Simulation summary

Formula & System & Method & Remark & Energy change on adsorption of the intact molecule (negative if bound) [eV] \\
\hline
amorphous SiO2 with 4.1 OH per nm² & (cyclopentadienyl)tris(dimethylamido)hafnium adsorbed on a full inhibitor layer of 2,2,6,6-tetramethyl-3,5-heptanedione (enol) (bound by Hthd + OH* → C11H19O2* + H2O; 1.4 per nm²), less one molecule per cell,, 1.45 nm² cell & optB88-vdW//r2SCAN+rVV10 & not checked against measurements; one patch of a glass that a learned potential made; the slab has a lower form & -1.33 \\